formula & symmetry & theory & result \\
\hline
PtHBr & Ama2 & r²SCAN+rVV10 & mean atoms-in-molecules (AIM) basin volume for Pt 20.6 Å^3; mean atoms-in-molecules (AIM) basin volume for H 3.9 Å^3; mean atoms-in-molecules (AIM) basin volume for Br 28.9 Å^3 \\
MnGe$_3$Cl$_8$ & P1, #1 & r²SCAN+U+rVV10 & formation enthalpy -1.0 eV atom⁻¹ \\
AlY$_2$Si$_2$ & Immm, #71 & r²SCAN & single-crystal elastic constant C11 176 GPa; single-crystal elastic constant C12 55.1 GPa; single-crystal elastic constant C13 54.4 GPa; single-crystal elastic constant C22 133 GPa; single-crystal elastic constant C23 61.1 GPa; single-crystal elastic constant C33 188 GPa \\
SnCuNi$_{14}$ & Amm2, #38 & r²SCAN & g(E$_F$) 1.12 per eV per atom \\
Sc6Pd5Pt & Immm & r²SCAN & ε′(633 nm) -5.4; optical dielectric constant (imaginary part, 633 nm) 5.5 \\
GaSc$_4$C$_2$Sb & P-6m2, #187 & r²SCAN & plasma frequency 4.50 eV; v$_F$,rms 8.09 ×10⁵ m/s; interconnect figure of merit ρλ 21.3 ×10⁻¹⁶ Ω m²; smallest intraband plasma frequency 0.41 eV; maximum plasma frequency 5.50 eV; resistivity–mean free path product along the best axis 14.3 ×10⁻¹⁶ Ω m² \\
Cu2CoSnSe4 & I-4 & r²SCAN & shortest Co–Se distance 2.40 Å; shortest Cu–Se distance 2.41 Å; shortest Sn–Se distance 2.59 Å \\
Cu$_3$NaF$_7$ & C2/c, #15 & r²SCAN & electron density-of-states effective mass 12 m_e; effective density of states in the conduction band at 300 K 1e+21 cm^-3; ΔE to next CB (same spin) 0.02 eV; hole effective mass 28 m_e; density of states effective mass of holes 15 m_e; VB effective density of states at 300 K 1.5e+21 cm^-3 \\
C8H16BrCoN4O5 & P21/m & HSE & theoretical energy gap 3.1 eV \\
Tl3TbBi2Se6 & C2/m & r²SCAN+rVV10 & volume per atom 29 Å³/atom \\
Ag2GaS3 & Cc & HSE & theoretical energy gap 0.0 eV \\
AlNi$_{14}$Sb & P4/mmm, #123 & r²SCAN & nearest-neighbour spacing d(Ni–Ni) 2.43 Å; shortest Ni–Al distance 2.52 Å; shortest Ni–Sb distance 2.52 Å \\
Mo$_3$W & Immm, #71 & r²SCAN & single-crystal elastic constant C11 509 GPa; single-crystal elastic constant C12 175 GPa; single-crystal elastic constant C13 173 GPa; single-crystal elastic constant C22 457 GPa; single-crystal elastic constant C23 222 GPa; single-crystal elastic constant C33 456 GPa \\
Sc4Pd2Cu & R-3m & r²SCAN & mean atoms-in-molecules (AIM) basin volume for Sc 12.5 Å^3; mean atoms-in-molecules (AIM) basin volume for Pd 33.0 Å^3; mean atoms-in-molecules (AIM) basin volume for Cu 20.5 Å^3 \\
RhRb$_4$O$_4$ & I4/m, #87 & r²SCAN & largest sphere-integrated spin magnetisation 1.34 μB \\
InTi$_2$ & I4/mmm, #139 & r²SCAN & single-crystal elastic constant C11 125 GPa; single-crystal elastic constant C12 112 GPa; single-crystal elastic constant C13 85.9 GPa; single-crystal elastic constant C33 135 GPa; single-crystal elastic constant C44 103 GPa; single-crystal elastic constant C66 78.1 GPa \\
AlNi$_9$V$_2$ & P4/mmm, #123 & r²SCAN + spin-orbit coupling & V orbital moment for magnetization along the c axis -0.010 μB; vanadium orbital moment m$_{orb}$ for S ∥ a -0.005 μB \\
LaOHBr$_2$ & P2$_1$/m, #11 & r²SCAN+rVV10 & avg. Bader charge (La) 2.12 e; avg. Bader charge (O) -1.30 e; avg. Bader charge (H) 0.59 e; avg. Bader charge (Br) -0.71 e \\
Ca4LaSe5 & I4/mmm & r²SCAN+rVV10 & V$_{zz}$ at the La nucleus 3.10 ×10²¹ V/m²; EFG asymmetry (La) 0.00; absolute value of the nuclear quadrupole coupling constant of lanthanum 15.4 MHz; La NQR frequency ν$_{NQR}$ (highest line) 3.31 MHz \\
Ni$_2$Ba$_2$KF$_9$ & R3m, #160 & r²SCAN+U & formation enthalpy -3.2 eV atom⁻¹ \\
K4LiPa3S8 & R-3m & r²SCAN+rVV10 & magnetic moment on the protactinium atom 1.01 μB \\
RhFeTi$_2$Sb$_2$ & R3m, #160 & r²SCAN & V$_{zz}$ at the Fe nucleus 0.03 ×10²¹ V/m²; V$_{zz}$ at the Rh nucleus -2.72 ×10²¹ V/m²; EFG asymmetry (Rh) 0.00 \\
CuYF$_6$ & R-3, #148 & r²SCAN & linear pressure coefficient of E$_g$ -22.9 meV/GPa; theoretical bandgap volume deformation potential α$_V$ 0.40 eV; theoretical hydrostatic deformation potential of the lowest direct gap (dE/d ln V) 0.36 eV; fractional change in magnetic moment per fractional change in volume -0.02; modulus of hydrostatic compression 17.3 GPa \\
Sr$_6$N$_3$H$_2$Cl & P-3m1, #164 & r²SCAN & electron density-of-states effective mass 1.9 m_e; effective density of states in the conduction band at 300 K 6.4e+19 cm^-3; energy of the next conduction band above the lowest one 0.03 eV; hole effective mass 17 m_e; density of states effective mass of holes 26 m_e; VB effective density of states at 300 K 3.3e+21 cm^-3 \\